Ti in P63/mmc was studied in RPBE on rescaled r²SCAN geometries, where its Fermi-level density of states D(E<sub>F</sub>) of the bulk crystal equals 0.956 states/(eV atom).